At the DFT-PBEsol level, PdAuAgCu (I-4m2, No. 119) shows a ΔE_f of -0.07 eV atom⁻¹. At the PET-MAD-S 1.6 (machine-learned potential) level, K₄GaBr₅ (I4, No. 79) ((001) in-plane biaxial strain of +3%, no out-of-plane cell relaxation) shows an E(ε) − E(0) of 6.923 meV/atom and a mean in-plane stress (negative in compression) of 0.950 GPa.